Crystal & Case & Functional & Average Mn–N bond length [angstrom] & Shortest intermolecular carbon–carbon contact distance [angstrom] & Shortest intermolecular hydrogen–hydrogen contact distance [angstrom] & Closest approach of carbon and hydrogen atoms in different molecules [angstrom] \\
\hline
solid Mn(tmeda)(C4H14NSi2)2 (C4H14NSi2 has SMILES C[SiH](C)[N-][SiH](C)C) & molecular crystal, space group P21/c, 4 formula units per primitive cell & rev-vdW-DF2 & 2.157 & 3.26 & 2.16 & 2.87 \\